{"formula": "(110) MgAuSb surface", "sg": "F-43m, #216", "case": "9.1 Å thick", "xc": "r²SCAN+D3(BJ)", "density of states N(E) averaged over approximately E_F ± 0.2 eV [states/eV per atom]": 0.137}